Calculated properties

Fe4Co5 (I4/mmm, no. 139), (211) slab
functional: DFT (r2SCAN)
surface energy γ: 2.8 J/m^2